{"compound": "Hf3ZrO8", "space_group": "P-1", "method": "r2SCAN+rVV10", "V/N [Å³ per atom]": 11.0}
{"compound": "Pd3Ni3Mn2N2", "space_group": "P4mm", "system": "uniaxial [001] strain of +0.8%", "method": "SevenNet-l3i5 (machine-learned potential)", "elastic strain energy [meV/atom]": -0.218, "longitudinal stress in uniaxial tension (+) or compression (−) [GPa]": 1.746}